Q: What does LDA give for Sn3Zn3Se4Te2 [P3m1]?
A: The volume per atom is 30.0 Å^3/atom.

Q: What does HSE06 give for CsScSe2 [Immm] (at 8 GPa)?
A: The volume per atom is 28.6 Å^3/atom.

Task: estimate the PBEsol result for BaZrP2 [R-3m].
Answer: volume per atom 23.8 Å^3/atom

Task: estimate the HSE06 result for CaBeNH [P3m1].
Answer: volume per atom 10.2 Å^3/atom

Task: estimate the EAM (force field) result for CoCu5Pd3 [Imm2] (at 10 GPa).
Answer: volume per atom 12.0 Å^3/atom

Task: estimate the rVV10 result for C4H6Se2 [Fdd2].
Answer: volume per atom 13.2 Å^3/atom

Task: estimate the HSE06+D3 result for C2H4N2Se2 [P2_1/c].
Answer: volume per atom 13.9 Å^3/atom

Q: What does PBEsol give for PtCu3Al6 [P3m1] (+1.2% biaxial strain in the (0001) plane)?
A: The volume per atom is 15.2 Å^3/atom.

Task: estimate the PBEsol result for Ni3CuAl6 [P3m1].
Answer: volume per atom 13.8 Å^3/atom

Q: What does SevenNet-l3i5+D3(BJ) (machine-learned potential) give for Ag5FCl4 [I4/mmm]?
A: The volume per atom is 21.4 Å^3/atom.

Task: estimate the r2SCAN+rVV10 result for SrPbZn2O2S2 [P3m1] (+1.2% uniaxial strain along [11-20]).
Answer: volume per atom 19.2 Å^3/atom

Task: estimate the PBEsol result for CuSiP2 [I-42d] (uniaxial strain ∥ [100]: -1.2%).
Answer: volume per atom 17.6 Å^3/atom